Calculations on Co-site Mg at the Si-terminated CoSi₂(111)–BLG coincidence interface (1.10 nm² per solute atom, 3:7 coincidence of surface unit cells, 10.9° in-plane rotation, strain in graphene of 0.1% and 0.1%) with r²SCAN+rVV10 (remark: not checked against measurements; an idealized interface, with no sites tried inside the graphene) yield a free-surface segregation energy from its most stable form, off the lattice sites beside an empty Co site, in bulk CoSi2 (negative if bound) (solute on the graphene fracture surface) of -0.31 eV.
With DFT-r2SCAN, we obtain for CoSi₂(111) (Si-terminated)/β-Si₃N₄(0001) CSL interface with Mo in place of Co (areal solute density 1/0.49 nm⁻², commensurate 4:1 surface cells, θ = 0°, ε(Si₃N₄) = -1.2%, -1.2%) (remark: not checked against measurements; an idealized interface, with no sites tried inside the Si3N4; depends on the coverage, as the cell is narrow; the fracture surfaces are metastable) a free-surface segregation energy from its most stable form, off the lattice sites beside an empty Co site, in bulk CoSi2 (negative if bound) (solute on the CoSi2 fracture surface) of -0.83 eV.